Within HISS, vanadium incorporated on the Sn sublattice in a sheet of HfSnPtSe₆ (1 in every 4 substituted) (remark: doubtful: the cell isn't fully relaxed) is found to have an electron affinity of 5.14 eV.

The (001) surface of ferberite (FeWO4) in P2/c (7.4 Å film) was studied in BEEF-vdW, where its electron affinity equals 5.93 eV.

A sheet of WMoS₂Se₂ was studied in N12 (remark: doubtful), where its electron affinity equals 3.37 eV.

Ge₅SSe₃Te(112̄0) surface in R3m, No. 160 (7.9 Å thick film) was studied in PBEsol, where its electron affinity equals 4.14 eV.

Within HSE06, the (11-20) surface of Sn5STe4 in R-3m (4.4 Å film) is found to have an electron affinity of 3.52 eV.

A sheet of CuI in P-3m1 (3 layers) was studied in v2-sregTM, where its electron affinity equals 2.89 eV. In experiments on CuI (F-43m), the electron affinity is 2.1 eV.

Within r²SCAN, Li₄CuNCl₂(100) surface in Immm, No. 71 (3.6 Å thick film) is found to have an electron affinity of 2.61 eV.

Within LDA, the (11-20) surface of Cd2Hg2STe3 in R3m (11.2 Å film) is found to have an electron affinity of 4.83 eV.

The (10-11) surface of NaMnCl3 in R-3 (10.8 Å film) was studied in HSE03, where its electron affinity equals 2.17 eV.

Within HISS, SrZnO₂(101̄0) surface in P3₁21, No. 152 (6.5 Å thick film) is found to have an electron affinity of 1.65 eV.

Within HSE06, Rb₂PdO₂(010) surface in Cmc2₁, No. 36 (22.3 Å thick film) is found to have an electron affinity of 1.35 eV.

The (010) surface of In2TiF6 in C2/m (3.8 Å film) was studied in PBEsol, where its electron affinity equals 4.10 eV.

Hg₃Zn₂Te₅(100) surface in C2, No. 5 (5.0 Å thick film) was studied in HISS, where its electron affinity equals 3.01 eV.

Within PBEsol, Ga₂Al₃As₂Sb₃(112̄0) surface in R3m, No. 160 (8.4 Å thick film) is found to have an electron affinity of 4.18 eV.

Within r2SCAN+D3(BJ), CsNaPH(112̄0) surface in P3m1, No. 156 (5.1 Å thick film) is found to have an electron affinity of 1.23 eV.

Within r2SCAN+rVV10, the (001) surface of MnO2 in Fd-3m (8.0 Å film) (remark: not the ground state) is found to have an electron affinity of 5.43 eV. Measurements on MnO2 (β, P42/mnm) find an electron affinity of 5.29 eV (pyrolytic, n-type, high vacuum after heat treatment).